Computed values

formula  symmetry  case  theory  remark  result
Ag5Al3  I4mm  -  LDA  -  density of states within about 0.4 eV of the Fermi energy 0.260 states/eV per atom
Ag2Al  P-62m  neutral Al vacancy (site 1 of 2), 27-atom cell  r2SCAN  doubtful  density of states within about 0.4 eV of the Fermi energy 0.198 states/eV per atom
2H-VS2  P63/mmc  -  r²SCAN+D3(BJ)  -  density of states within about 0.4 eV of the Fermi energy 0.235 states/eV per atom; spin polarization near EF -51.41 %; maximum local spin moment 1.003 μ_B
Nb3S4  P-3m1  -  BEEF-vdW  -  density of states within about 0.4 eV of the Fermi energy 0.323 states/eV per atom
B2 W0.5Mo0.5  -  neutral Mo-on-W antisite defect (Mo(W)), 32-atom cell  r²SCAN+SOC  -  density of states within about 0.4 eV of the Fermi energy 0.483 states/eV per atom
Ni8Cu  I4/mmm  neutral Ni vacancy (next to 1 Cu and 11 Ni), 27-atom cell  PBEsol  -  density of states within about 0.4 eV of the Fermi energy 1.514 states/eV per atom; spin polarization near EF -60.17 %; total spin magnetic moment of the cell 13.32 μ_B; maximum local spin moment 0.645 μ_B
tetragonal Ca2 La2 Ru1  P4/mmm, No. 123  neutral C interstitial (C(i)), 30-atom cell  PBEsol  -  density of states within about 0.4 eV of the Fermi energy 0.890 states/eV per atom
Ag4In5  C2/m  Zn substituting for In (10-fold site), 1 in 15  HISS  -  density of states within about 0.4 eV of the Fermi energy 0.254 states/eV per atom
orthorhombic Al1 La5 Pd2  Fmmm, No. 69  Ge replacing Al (Ge(Al)), 1 in 4  HSE12s  -  density of states within about 0.4 eV of the Fermi energy 0.944 states/eV per atom
orthorhombic Cr2 Cu1 Te8 Ti2  Imm2, No. 44  -  vdW-DF-C09  -  density of states within about 0.4 eV of the Fermi energy 0.430 states/eV per atom; spin polarization near EF 28.72 %; maximum local spin moment 2.955 μ_B
hexagonal C2 In1 Nb4 Si1  P-6m2, No. 187  neutral vacant Si site (Va(Si)), 32-atom cell  HSE06  -  density of states within about 0.4 eV of the Fermi energy 0.372 states/eV per atom
cubic As3 Yb4  I-43d, No. 220  neutral N interstitial (N(i)), 28-atom cell  PBEsol  -  density of states within about 0.4 eV of the Fermi energy 0.474 states/eV per atom